- Lu6WO12 (P2_1/c): r²SCAN net spin moment 0.00 μB/atom
- barium selenite (BaSeO3) (Cc), (0 2 1) slab: r²SCAN specific surface energy 0.44 J/m^2
- chalcopyrite BeSnAs2: r²SCAN's bands fitted to HSE06's (with spin-orbit coupling) energy gap Eg of the band structure used, at the HSE06+SOC level 1.22 eV
- Li2Pd5In2 (P4/mmm): r²SCAN net spin moment 0.00 μB/atom
- Zr2TaNb6Pb (P4/nmm): r²SCAN heat of formation -0.03 eV/atom
- Ba2BiCdO6 (Fm-3m): r²SCAN transport spin polarization (negative if minority spins dominate) 0.00 %, minimum directional plasma frequency 2.71 eV, maximum plasma frequency over all directions 2.71 eV, product of bulk resistivity and electron mean free path 25.6 10⁻¹⁶ Ω m², product of bulk resistivity and mean free path along the most favourable axis 25.6 10⁻¹⁶ Ω m², product of bulk resistivity and mean free path along the least favourable axis 25.6 10⁻¹⁶ Ω m²
- Ni3Cu12Si4 (I-43d): a learned potential, on a structure that the potential relaxed and DFT didn't V_MLIP (MLIP-relaxed geometry, not DFT-relaxed) 11.54 Å3/atom, E_f (MLIP energy and geometry, not DFT-relaxed) -0.115 eV/atom, ΔE_MLIP vs. competing phases (MLIP-relaxed, not DFT-relaxed) 62 meV atom⁻¹
- RuSb2O6 (P4_2/mnm): r²SCAN mean atomic volume 11.7 Å3/atom